First-principles data

At the PBEsol level, TiW2Mo2C5 (P3m1) shows a transverse sound velocity vt of the polycrystalline aggregate of 4.342 km/s and a Debye temperature from elastic constants of 661.0 K.
At the HISS level, Ga4AlSb5 (I-4) shows a transverse sound velocity vt of the polycrystalline aggregate of 2.687 km/s and a Debye temperature from elastic constants of 290.3 K.
At the SevenNet-l3i5 (machine-learned potential) level, In5N2PSb2 (Cm) shows a transverse sound velocity vt of the polycrystalline aggregate of 1.691 km/s and a Debye temperature from elastic constants of 195.4 K.
According to r2SCAN, Mn3Pd2 (P4/mmm) (remark: not the ground state; doubtful: it relaxed to a cell whose proportions differ from the given one's by over 8%) has a transverse sound velocity vt of the polycrystalline aggregate of 2.284 km/s and a Debye temperature from elastic constants of 308.6 K.